Calculated properties

We ran DFT-r2SCAN on cubic BeTe (beryllium telluride) (space group #216) (under (111)[-1-12] shear, all other stress components relaxed) and found that its shortest interatomic distance d(Be–Te) at the highest stress for pairs that were neighbours before straining is 2.36 Å and its length of the longest original Be–Te bond at the stress maximum is 2.71 Å.